Calculations on substitutional niobium on the germanium site in CaIrO3-type MgGeO3 (1 of 6 replaced) with AM05 yield a total magnetic moment per cell of 0.960 μ_B and a maximum site-projected spin moment of 0.680 μ_B.

Calculations on rhombohedral ordered InP0.125As0.875 (space group R3m) with MACE-MPA-0 (machine-learned potential) yield a Voigt–Reuss–Hill shear modulus of 21.38 GPa, a modulus of elasticity (Hill average) of 56.72 GPa, a stiffness matrix element C11 of 89.81 GPa, a stiffness matrix element C12 of 40.07 GPa, a stiffness matrix element C13 of 33.65 GPa and a stiffness matrix element C33 of 96.52 GPa.

Calculations on a two-dimensional crystal of rhombohedral TaSe2H (space group R3m) (layer count 3) with rev-vdW-DF2 (remark: doubtful) yield an E_vac − E_CBM of 4.0 eV.

With r2SCAN meta-GGA, we obtain for substitutional silver on the rhodium site in tetragonal SrRhAl4Si2 (space group P4/mmm) (with 12.5% silver) a density of electronic states g(E) within roughly 0.4 eV on either side of the Fermi level of 0.229 states/eV per atom.

With HSE03, we obtain for hexagonal ScZrSnC (space group P-6m2) a calculated bandgap of 0.0 eV.

Calculations on orthorhombic ordered Sb2Se0.5Te2.5 (space group Imm2) with SCAN (remark: doubtful: the cells may differ in a second way, such as a distortion that only some of them made, so their differences needn't come from the stated change) yield a density of electronic states g(E) within roughly 0.4 eV on either side of the Fermi level of 0.566 states/eV per atom.

Calculations on monoclinic RbH3O2 (space group Cc) with HSEsol yield a calculated largest energy gap near the Fermi level of 5.839 eV and a calculated energy separation between the highest filled and lowest empty states of 5.839 eV.

With r2SCAN meta-GGA, we obtain for a (100) slab of tetragonal CaPdAuGa2 (space group P4/nmm) (film thickness 8.4 Å) a surface energy γ of 1.1 J/m2.